Calculations on SbNiF6 (R-3) (at 6 GPa) with HSE12s yield a total magnetic moment per atom of 0.12 μB per atom.
Calculations on Cu2Al5 (R-3m) (+0.8% (0001) biaxial strain) with EAM (force field) yield a total energy per atom referenced to zero strain of 0.939 meV/atom and a ⟨σ∥⟩ (tension positive) of 1.216 GPa.